First-principles data

[r2SCAN] Co4Mn3Fe (Im-3m): lowest optical phonon at the zone centre (negative if imaginary) = 187.6 cm⁻¹
[r2SCAN] MgSnPBi (I212121): calculated smallest direct gap = 0.266 eV